Computed values

According to DFT-HSE06, a Mo_Zr center in baddeleyite (ZrO2) (lowest-energy configuration for each charge state) (remark: the supercell may bias an open shell's anisotropy; not checked against measurements) has a lowest of the three principal elastic dipole components, charge +1, Fermi level pinned to the VBM (positive = lattice dilation) of -10.5 eV, an intermediate principal value of the elastic dipole tensor (positive = expansive) for charge state +1, Fermi level at the VBM of -6.4 eV and a P1 in the +1 charge state for EF = Ev (elastic dipole principal values ordered P1 ≥ P2 ≥ P3, positive for dilatation of the crystal) of -2.7 eV.
At the DFT-r2SCAN level, Ti_Hf–La_Zr in ordered Hf0.5Zr0.5O2 (Pc, no. 7) (ordered alloy, lowest-energy configuration for each charge state) (remark: the pair may not be bound; the supercell may bias an open shell's anisotropy; not checked against measurements) shows a lowest of the three principal elastic dipole components, charge -3, Fermi level pinned to the VBM (positive = lattice dilation) of 13.4 eV, an intermediate principal value of the elastic dipole tensor (positive = expansive) for charge state -3, Fermi level at the VBM of 24.6 eV and a P1 in the -3 charge state for EF = Ev (elastic dipole principal values ordered P1 ≥ P2 ≥ P3, positive for dilatation of the crystal) of 31.4 eV.
According to DFT-HSE06, V_Ga–Hf_Ga in monoclinic Ga2O3 (lowest-energy configuration for each charge state) (remark: not checked against measurements) has a lowest of the three principal elastic dipole components, charge -2, Fermi level pinned to the VBM (positive = lattice dilation) of 1.7 eV, an intermediate principal value of the elastic dipole tensor (positive = expansive) for charge state -2, Fermi level at the VBM of 10.0 eV and a P1 in the -2 charge state for EF = Ev (elastic dipole principal values ordered P1 ≥ P2 ≥ P3, positive for dilatation of the crystal) of 18.4 eV.
At the DD-r²SCAN level, Ni_i–Zn_Si in diamond cubic Si (lowest-energy configuration for each charge state) shows a lowest of the three principal elastic dipole components, charge -1, Fermi level pinned to the VBM (positive = lattice dilation) of -0.1 eV, an intermediate principal value of the elastic dipole tensor (positive = expansive) for charge state -1, Fermi level at the VBM of 5.1 eV and a P1 in the -1 charge state for EF = Ev (elastic dipole principal values ordered P1 ≥ P2 ≥ P3, positive for dilatation of the crystal) of 8.1 eV.
According to DFT-r2SCAN, O on F's site next to O on F's site in CaF2 (Fm-3m) (in its lowest form at each charge) (remark: not checked against measurements) has an algebraically smallest eigenvalue of Pij, the elastic dipole tensor, in the 0 charge state (positive if the crystal expands) of -5.6 eV, an intermediate eigenvalue of the elastic dipole tensor in charge state 0 (positive for lattice expansion) of 2.5 eV and a largest principal value of the elastic dipole tensor in charge state 0 (positive for lattice expansion) of 7.7 eV.
According to DFT-HSE06, V_Hf–Si_Hf in zircon-type HfSiO4 (lowest-energy configuration for each charge state) (remark: not checked against measurements) has a lowest of the three principal elastic dipole components, charge -2, Fermi level pinned to the VBM (positive = lattice dilation) of 4.6 eV, an intermediate principal value of the elastic dipole tensor (positive = expansive) for charge state -2, Fermi level at the VBM of 14.1 eV and a P1 in the -2 charge state for EF = Ev (elastic dipole principal values ordered P1 ≥ P2 ≥ P3, positive for dilatation of the crystal) of 27.5 eV.
According to DFT-HSE06, a Pd_i center in sinoite (Si2N2O) (at the global minimum of its migration energy profile) (remark: a rival form or path lies close; the supercell may bias an open shell's anisotropy; not checked against measurements) has a lowest of the three principal elastic dipole components, charge +1, Fermi level pinned to the VBM (positive = lattice dilation) of -2.7 eV, an intermediate principal value of the elastic dipole tensor (positive = expansive) for charge state +1, Fermi level at the VBM of 0.3 eV and a P1 in the +1 charge state for EF = Ev (elastic dipole principal values ordered P1 ≥ P2 ≥ P3, positive for dilatation of the crystal) of 3.6 eV.
According to DFT-HSE06, Ti_Al–Hf_Al in 2H-AlN (lowest-energy configuration for each charge state) (remark: the spin is unsure; not checked against measurements) has a lowest of the three principal elastic dipole components, charge -1, Fermi level pinned to the VBM (positive = lattice dilation) of 13.4 eV, an intermediate principal value of the elastic dipole tensor (positive = expansive) for charge state -1, Fermi level at the VBM of 23.1 eV and a P1 in the -1 charge state for EF = Ev (elastic dipole principal values ordered P1 ≥ P2 ≥ P3, positive for dilatation of the crystal) of 29.7 eV.
According to DFT-HSE06, Cu_i–Zn_Al in α-Al2O3 (R-3c, no. 167) (lowest-energy configuration for each charge state) (remark: not checked against measurements) has an algebraically smallest eigenvalue of Pij, the elastic dipole tensor, in the 0 charge state (positive if the crystal expands) of 25.1 eV, an intermediate eigenvalue of the elastic dipole tensor in charge state 0 (positive for lattice expansion) of 25.1 eV and a largest principal value of the elastic dipole tensor in charge state 0 (positive for lattice expansion) of 27.0 eV.
According to DFT-HSE06, B on Si's site next to Hf on Si's site in α-quartz SiO2 (P3221) (in its lowest form at each charge) (remark: not checked against measurements) has a lowest of the three principal elastic dipole components, charge -1, Fermi level pinned to the VBM (positive = lattice dilation) of -3.3 eV, an intermediate principal value of the elastic dipole tensor (positive = expansive) for charge state -1, Fermi level at the VBM of 0.6 eV and a P1 in the -1 charge state for EF = Ev (elastic dipole principal values ordered P1 ≥ P2 ≥ P3, positive for dilatation of the crystal) of 7.8 eV.
According to DFT-PBEsol, V_Zn–Sc_Zn in zincite (ZnO) (at the global minimum of its migration energy profile) (remark: a rival form or path lies close; not checked against measurements) has a lowest of the three principal elastic dipole components, charge -1, Fermi level pinned to the VBM (positive = lattice dilation) of -2.9 eV, an intermediate principal value of the elastic dipole tensor (positive = expansive) for charge state -1, Fermi level at the VBM of 2.6 eV and a P1 in the -1 charge state for EF = Ev (elastic dipole principal values ordered P1 ≥ P2 ≥ P3, positive for dilatation of the crystal) of 3.2 eV.
At the DFT-HSE06 level, N on O's site next to N on O's site in cubic Sc2O3 (Ia-3) (in its lowest form at each charge) (remark: the supercell may bias an open shell's anisotropy; not checked against measurements) shows a lowest of the three principal elastic dipole components, charge +2, Fermi level pinned to the VBM (positive = lattice dilation) of 1.2 eV, an intermediate principal value of the elastic dipole tensor (positive = expansive) for charge state +2, Fermi level at the VBM of 8.2 eV and a P1 in the +2 charge state for EF = Ev (elastic dipole principal values ordered P1 ≥ P2 ≥ P3, positive for dilatation of the crystal) of 13.1 eV.
According to DFT-HSE06, B_C–Al_Si in 3C-SiC (F-43m, no. 216) (lowest-energy configuration for each charge state) (remark: not checked against measurements) has a lowest of the three principal elastic dipole components, charge -1, Fermi level pinned to the VBM (positive = lattice dilation) of 6.3 eV, an intermediate principal value of the elastic dipole tensor (positive = expansive) for charge state -1, Fermi level at the VBM of 15.3 eV and a P1 in the -1 charge state for EF = Ev (elastic dipole principal values ordered P1 ≥ P2 ≥ P3, positive for dilatation of the crystal) of 15.3 eV.
According to DFT-r2SCAN, Nb_Hf–La_Hf in monoclinic HfO2 (lowest-energy configuration for each charge state) (remark: not checked against measurements) has an algebraically smallest eigenvalue of Pij, the elastic dipole tensor, in the 0 charge state (positive if the crystal expands) of 9.2 eV, an intermediate eigenvalue of the elastic dipole tensor in charge state 0 (positive for lattice expansion) of 14.6 eV and a largest principal value of the elastic dipole tensor in charge state 0 (positive for lattice expansion) of 20.4 eV.
According to DD-r²SCAN, Zn_In–N_O in bixbyite In2O3 (Ia-3, no. 206) (lowest-energy configuration for each charge state) (remark: not checked against measurements) has a lowest of the three principal elastic dipole components, charge +4, Fermi level pinned to the VBM (positive = lattice dilation) of 14.8 eV, an intermediate principal value of the elastic dipole tensor (positive = expansive) for charge state +4, Fermi level at the VBM of 18.3 eV and a P1 in the +4 charge state for EF = Ev (elastic dipole principal values ordered P1 ≥ P2 ≥ P3, positive for dilatation of the crystal) of 21.0 eV.
According to DFT-r2SCAN, C_As–Be_B in cubic BAs (lowest-energy configuration for each charge state) (remark: not checked against measurements) has a lowest of the three principal elastic dipole components, charge -1, Fermi level pinned to the VBM (positive = lattice dilation) of -10.7 eV, an intermediate principal value of the elastic dipole tensor (positive = expansive) for charge state -1, Fermi level at the VBM of -8.6 eV and a P1 in the -1 charge state for EF = Ev (elastic dipole principal values ordered P1 ≥ P2 ≥ P3, positive for dilatation of the crystal) of -8.6 eV.